Calculated properties

Crystal & System & Theory & Remark & Lowest removal energy found among the sites, with any ligands supplied by the surface [eV] \\
\hline
rearranged form of amorphous Al2O3 with F, after adsorbing 5.4 HF per nm² & removal of one surface atom as H2O(g), 1.11 nm² cell & rev-vdW-DF2//r2SCAN+rVV10 & not checked against measurements; a rebuilt layer, which a real surface needn't reach; an upper bound; one patch of a glass that a learned potential made & 0.94 \\
HBr/Si(100) at a coverage of 0.8 HBr per nm², starting from the clean p(2×2) buckled-dimer surface & removal of one surface atom as SiBr(g), 1.18 nm² cell & rev-vdW-DF2//r2SCAN+rVV10 & not checked against measurements; an upper bound & 5.83 \\
H-covered Cu(110) at a coverage of 8.4 H atoms/nm², starting from the clean surface & removal of one surface atom as Cu(g), 0.72 nm² cell & rev-vdW-DF2//r2SCAN+rVV10 & not checked against measurements; an upper bound & 3.79 \\
H-covered Al(111) at a coverage of 3.6 H atoms/nm², starting from the clean surface & removal of one surface atom as AlH3(g), 0.83 nm² cell & r2SCAN+rVV10 & not checked against measurements; an upper bound & 1.54 \\
surface obtained by adsorbing 1.7 HCl per nm² on the bare (111) face of bixbyite-structured In2O3 & removal of one surface atom as H2O(g), 1.78 nm² cell & r2SCAN+rVV10 & not checked against measurements; an upper bound & 2.77 \\
Br-substituted a-HfO2 (initially bare, 5.0 O nm⁻² replaced, 2 Br for each) & removal of one surface atom as HfBr4(g), 1.20 nm² cell & HSE06//r2SCAN+rVV10 & not checked against measurements; a rebuilt layer, which a real surface needn't reach; an upper bound; one patch of a glass that a learned potential made & -0.02 \\
Si0.5Ge0.5(100), with OH on each dimer's Si and H on its Ge, on alternate sides of the row, after replacing 2.4 OH per nm² by Cl & removal of one surface atom as SiCl(g), 1.23 nm² cell & r2SCAN+rVV10 & not checked against measurements; an upper bound; one random arrangement of the alloy & 5.75 \\
Cl-covered Mo(100) at a coverage of 10.1 Cl atoms/nm², starting from the clean surface & removal of one surface atom as MoCl5(g), 0.79 nm² cell & rev-vdW-DF2//r2SCAN+rVV10 & not checked against measurements; an upper bound; r2SCAN+rVV10's magnetism here may be an artefact & 8.70 \\